Computed values

Ba₂O₆RuSb₂Sr in P3̄m1, No. 164 by OFR2 (remark: doubtful: it includes the strain energy of another functional's geometry) -> energy of mixing from Ba3RuSb2O6 and Sr3RuSb2O6 in the P-3m1 structure -5.497 meV/atom
FrYO2 in P63/mmc, N substituting for O, 1 in 16 by GGA-PBEsol -> net spin moment of the cell 1 μB, largest spin moment on one atom 0.699 μB